Computed values

Crystal; Space group; System; Method; Remark; DMFT plasma frequency from the optical conductivity below 0.5 eV [eV]
MgTi2N3; P-3m1, trigonal; double counting: following, bands: r2scan, kelvin: 600, wavelength: 633; r²SCAN+DMFT at 600 K with no U on the anions, paramagnetic, from the conductivity under 0.5 eV; -; 3.70
Ca2LaTi3N6; Pmmn; double counting: following, bands: r2scan, kelvin: 600, wavelength: 5000; r²SCAN+DMFT at 600 K with no U on the anions, paramagnetic, from the conductivity under 0.5 eV; -; 2.32
LiMn2Te3; P6322; double counting: fixed, bands: r2scan, kelvin: 600, wavelength: 5000; r²SCAN+DMFT at 600 K with no U on the anions and a fixed double counting, paramagnetic, from the conductivity under 0.5 eV; -; 2.76
Ti4Si2N7; P-3m1, trigonal; double counting: fixed, kelvin: 600, wavelength: 555; r²SCAN+DMFT at 600 K with no U on the anions and a fixed double counting, paramagnetic, from the conductivity under 0.5 eV; -; 3.84
TiNbO4; I-4m2; double counting: following, bands: r2scan, kelvin: 600, wavelength: 633; r²SCAN+DMFT at 600 K with no U on the anions, paramagnetic, from the conductivity under 0.5 eV; -; 2.45
Er2CoB6; P4/mbm, tetragonal; double counting: fixed, bands: r2scan, kelvin: 600, wavelength: 5000; r²SCAN+DMFT at 600 K with a fixed double counting, paramagnetic, from the conductivity under 0.5 eV; -; 3.65
SrLa2Mn3Sn3; P4/nmm, tetragonal; double counting: fixed, bands: r2scan, kelvin: 600, wavelength: 5000; r²SCAN+DMFT at 600 K with a fixed double counting, paramagnetic, from the conductivity under 0.5 eV; -; 2.28
titanium(II) oxide; P-62m, hexagonal; double counting: following, kelvin: 600, wavelength: 365; r²SCAN+DMFT at 600 K with no U on the anions, paramagnetic, from the conductivity under 0.5 eV; -; 1.76
FeCoSi2; P2_1, monoclinic; double counting: fixed, bands: r2scan, kelvin: 600, wavelength: 5000; r²SCAN+DMFT at 600 K with a fixed double counting, paramagnetic, from the conductivity under 0.5 eV; -; 2.39
Mn3FeSi4; R3, rhombohedral; double counting: fixed, bands: r2scan, kelvin: 600, wavelength: 5000; r²SCAN+DMFT at 600 K with a fixed double counting, paramagnetic, from the conductivity under 0.5 eV; -; 2.95
ReO2; P42/mnm; double counting: following, kelvin: 600, wavelength: 633; r²SCAN+DMFT at 600 K with no U on the anions, paramagnetic, from the conductivity under 0.5 eV; -; 5.70
Zn3Mn4GeN8; R3m; double counting: fixed, bands: r2scan, kelvin: 600, wavelength: 5000; r²SCAN+DMFT at 600 K with no U on the anions and a fixed double counting, paramagnetic, from the conductivity under 0.5 eV; -; 2.91
Fe3Sb; Pm-3n, cubic; double counting: fixed, bands: r2scan, kelvin: 600, wavelength: 5000; r²SCAN+DMFT at 600 K with no U on the anions and a fixed double counting, paramagnetic, from the conductivity under 0.5 eV; -; 3.94
CuC5O2N2H3Br; Pmc21; double counting: fixed, kelvin: 600, wavelength: 633; r²SCAN+DMFT at 600 K with no U on the anions and a fixed double counting, paramagnetic, from the conductivity under 0.5 eV; -; 1.63
Y2MnCo3; R-3m, rhombohedral; double counting: fixed, bands: r2scan, kelvin: 600, wavelength: 5000; r²SCAN+DMFT at 600 K with a fixed double counting, paramagnetic, from the conductivity under 0.5 eV; -; 4.18
Fe3RuB16; P2/m; double counting: fixed, bands: r2scan, kelvin: 600, wavelength: 5000; r²SCAN+DMFT at 600 K with a fixed double counting, paramagnetic, from the conductivity under 0.5 eV; -; 3.53
Sc8Hf3TaN12; C2; -; r²SCAN+DMFT at 600 K with no U on the anions, paramagnetic, from the conductivity under 0.5 eV; -; 5.64
Sr5Ru2O9; I4/mmm, tetragonal; double counting: following, bands: r2scan, kelvin: 600, wavelength: 633; r²SCAN+DMFT at 600 K with no U on the anions, paramagnetic, from the conductivity under 0.5 eV; -; 2.68
Fe2Al2SiTe2; P-3m1; double counting: fixed, bands: r2scan, kelvin: 600, wavelength: 5000; r²SCAN+DMFT at 600 K with no U on the anions and a fixed double counting, paramagnetic, from the conductivity under 0.5 eV; -; 2.70
NiVO3; P-1; double counting: following, bands: r2scan, kelvin: 600, wavelength: 633; r²SCAN+DMFT at 600 K with no U on the anions, paramagnetic, from the conductivity under 0.5 eV; as a metal, which may be false; 1.45
Sc5HfTi2N8; C2/m, monoclinic; double counting: following, kelvin: 600, wavelength: 555; r²SCAN+DMFT at 600 K with no U on the anions, paramagnetic, from the conductivity under 0.5 eV; -; 5.22
Fe3Te; Pmmn, orthorhombic; double counting: fixed, bands: r2scan, kelvin: 600, wavelength: 5000; r²SCAN+DMFT at 600 K with no U on the anions and a fixed double counting, paramagnetic, from the conductivity under 0.5 eV; -; 3.53
Ba3LaTi4O12; P6_3/mmc, hexagonal; -; r²SCAN+DMFT at 600 K with no U on the anions, paramagnetic, from the conductivity under 0.5 eV; -; 1.87
CsFe2GeAs; I4mm, tetragonal; double counting: fixed, bands: r2scan, kelvin: 600, wavelength: 5000; r²SCAN+DMFT at 600 K with no U on the anions and a fixed double counting, paramagnetic, from the conductivity under 0.5 eV; -; 2.31